Simulation summary

CaNi2As2 (I4/mmm) was studied in r²SCAN+rVV10, where its shear modulus equals 48 GPa and its Young's modulus equals 124 GPa.
CaMnSnO4 (Pmc2_1, No. 26) was studied in r²SCAN+U, where its shear modulus equals 70 GPa and its Young's modulus equals 181 GPa.